Computed values

Calculations on Mo7Ta in Im-3m (spin-orbit: if heavy) with the Boltzmann equation for a metal (on r2SCAN's electron-phonon coupling, with PBEsol's spin-orbit correction) yield a phonon-limited resistivity at 300 K in r2SCAN, with any correction for spin-orbit coupling of 5.08 μΩ cm, a phonon-limited resistivity at 300 K along the best direction in r2SCAN, with any correction for spin-orbit coupling of 5.08 μΩ cm, a ratio of the highest to the lowest resistivity by direction in r2SCAN, with any correction for spin-orbit coupling of 1.00, a mean free path of electrons at 300 K in r2SCAN, with any correction for spin-orbit coupling of 16.6 nm, a Drude lifetime of the electrons at 300 K in r2SCAN, with any correction for spin-orbit coupling of 16.2 fs and a resistivity at 300 K of a square wire 8 nm wide in r2SCAN, with any correction for spin-orbit coupling of 15.5 μΩ cm.

With phonons alone in r2SCAN, at 300 K, we obtain for TiScN2 in I41/amd (spin-orbit: if heavy) a phonon-limited resistivity at 300 K in r2SCAN, with any correction for spin-orbit coupling of 23.00 μΩ cm and a mean free path of electrons at 300 K in r2SCAN, with any correction for spin-orbit coupling of 4.8 nm.

With phonons alone in r2SCAN, at 300 K, we obtain for Ga6TiLi in P4/mmm (spin-orbit: if heavy) a phonon-limited resistivity at 300 K in r2SCAN, with any correction for spin-orbit coupling of 29.81 μΩ cm and a mean free path of electrons at 300 K in r2SCAN, with any correction for spin-orbit coupling of 4.3 nm.

With phonons alone in r2SCAN, at 300 K, we obtain for In2MgLi5 in R-3m (spin-orbit: if heavy) a phonon-limited resistivity at 300 K in r2SCAN, with any correction for spin-orbit coupling of 11.03 μΩ cm and a mean free path of electrons at 300 K in r2SCAN, with any correction for spin-orbit coupling of 10.8 nm.

With the Boltzmann equation for a metal (on r2SCAN's electron-phonon coupling, with PBEsol's spin-orbit correction), we obtain for Hf4BN3 in R-3m (spin-orbit: if heavy) a phonon-limited resistivity at 300 K in r2SCAN, with any correction for spin-orbit coupling of 29.42 μΩ cm, a phonon-limited resistivity at 300 K along the best direction of 28.71 μΩ cm, a ratio of the highest to the lowest resistivity by direction of 1.08, a mean free path of electrons at 300 K in r2SCAN, with any correction for spin-orbit coupling of 5.5 nm, a Drude lifetime of the electrons at 300 K in r2SCAN, with any correction for spin-orbit coupling of 6.2 fs and a resistivity at 300 K of a square wire 8 nm wide in r2SCAN, with any correction for spin-orbit coupling of 46.1 μΩ cm.

Calculations on LaGe in Pnma (spin-orbit: if heavy) with phonons alone in r2SCAN, at 300 K yield a phonon-limited resistivity at 300 K in r2SCAN, with any correction for spin-orbit coupling of 80.17 μΩ cm and a mean free path of electrons at 300 K in r2SCAN, with any correction for spin-orbit coupling of 2.8 nm.

Calculations on CaZn5 in P6/mmm (spin-orbit: if heavy) with phonons alone in r2SCAN, at 300 K yield a phonon-limited resistivity at 300 K in r2SCAN, with any correction for spin-orbit coupling of 12.19 μΩ cm and a mean free path of electrons at 300 K in r2SCAN, with any correction for spin-orbit coupling of 10.7 nm.

Calculations on TlPb in P4/mmm (spin-orbit: if heavy) with the Boltzmann equation for a metal (on r2SCAN's electron-phonon coupling, with PBEsol's spin-orbit correction) yield a phonon-limited resistivity at 300 K in r2SCAN, with any correction for spin-orbit coupling of 40.46 μΩ cm, a phonon-limited resistivity at 300 K along the best direction of 40.12 μΩ cm, a ratio of the highest to the lowest resistivity by direction of 1.03, a mean free path of electrons at 300 K in r2SCAN, with any correction for spin-orbit coupling of 3.1 nm, a Drude lifetime of the electrons at 300 K in r2SCAN, with any correction for spin-orbit coupling of 2.3 fs and a resistivity at 300 K of a square wire 8 nm wide in r2SCAN, with any correction for spin-orbit coupling of 47.6 μΩ cm.

Calculations on Sc4BiTe3 in R3m (spin-orbit: if heavy) with the Boltzmann equation for a metal (on r2SCAN's electron-phonon coupling, with PBEsol's spin-orbit correction) yield a phonon-limited resistivity at 300 K in r2SCAN, with any correction for spin-orbit coupling of 58.47 μΩ cm, a phonon-limited resistivity at 300 K along the best direction of 54.21 μΩ cm, a ratio of the highest to the lowest resistivity by direction of 1.28, a mean free path of electrons at 300 K in r2SCAN, with any correction for spin-orbit coupling of 4.8 nm, a Drude lifetime of the electrons at 300 K in r2SCAN, with any correction for spin-orbit coupling of 11.4 fs and a resistivity at 300 K of a square wire 8 nm wide in r2SCAN, with any correction for spin-orbit coupling of 79.1 μΩ cm.

With the Boltzmann equation for a metal (on r2SCAN's electron-phonon coupling, with PBEsol's spin-orbit correction), we obtain for SnV8 in R-3 (spin-orbit: if heavy) a phonon-limited resistivity at 300 K in r2SCAN, with any correction for spin-orbit coupling of 159.49 μΩ cm, a phonon-limited resistivity at 300 K along the best direction in r2SCAN, with any correction for spin-orbit coupling of 130.99 μΩ cm, a ratio of the highest to the lowest resistivity by direction in r2SCAN, with any correction for spin-orbit coupling of 1.37, a mean free path of electrons at 300 K in r2SCAN, with any correction for spin-orbit coupling of 1.0 nm, a Drude lifetime of the electrons at 300 K in r2SCAN, with any correction for spin-orbit coupling of 4.9 fs and a resistivity at 300 K of a square wire 8 nm wide in r2SCAN, with any correction for spin-orbit coupling of 143.4 μΩ cm.

With phonons alone in r2SCAN, at 300 K, we obtain for NbTcBe4 in P63mc (spin-orbit: if heavy) a phonon-limited resistivity at 300 K in r2SCAN, with any correction for spin-orbit coupling of 53.40 μΩ cm and a mean free path of electrons at 300 K in r2SCAN, with any correction for spin-orbit coupling of 6.2 nm.

With the Boltzmann equation for a metal (on r2SCAN's electron-phonon coupling, with PBEsol's spin-orbit correction), we obtain for Au3Pd2Y3 in P4/mmm (spin-orbit: if heavy) a phonon-limited resistivity at 300 K in r2SCAN, with any correction for spin-orbit coupling of 19.57 μΩ cm, a phonon-limited resistivity at 300 K along the best direction in r2SCAN, with any correction for spin-orbit coupling of 17.37 μΩ cm, a ratio of the highest to the lowest resistivity by direction in r2SCAN, with any correction for spin-orbit coupling of 1.51, a mean free path of electrons at 300 K in r2SCAN, with any correction for spin-orbit coupling of 9.9 nm, a Drude lifetime of the electrons at 300 K of 15.8 fs and a resistivity at 300 K of a square wire 8 nm wide in r2SCAN, with any correction for spin-orbit coupling of 28.5 μΩ cm.